formula	space group	case	functional	remark	result
ZnRu5Ta4(110) surface	P4/mmm	8.9 Å film	HSE12	doubtful	DOS near EF (about ±0.2 eV) 0.341 states/eV per atom
manganese disilicide	-	slab cut parallel to the (001) plane, about 15 Å thick, with Au for the outermost Si	WC	-	DOS near EF (about ±0.2 eV) 0.475 states/eV per atom; spin polarization near the Fermi level 6.60 %; maximum site-projected spin moment 2.208 μB